We ran r2SCAN on rhombohedral CaCd₂Li₆O₆ (R3̄) and found that its hole effective mass in the heaviest direction is 6.34 m_e, its vertical energy spacing from the valence band edge to the next band below is 0.00 eV, its closest approach in energy of the next band to the lowest conduction band in the vicinity of the CBM is 3.27 eV and its minimum energy spacing between the highest and second-highest valence bands near the band edge is 0.00 eV. We ran PBEsol on Ti2AlC MAX phase (P63/mmc) (wavelength: 800, thickness: 10) and found that its lowest principal plasma energy is 2.13 eV, its ratio of the second-largest to the largest principal plasma energy is 1, its R(800 nm) is 51 %, its quasi-static Q_LSPR (−ε_1/ε_2) at 800 nm is 0.00, its CIE 1976 lightness (L*) is 73 and its colour coordinate a* is -3.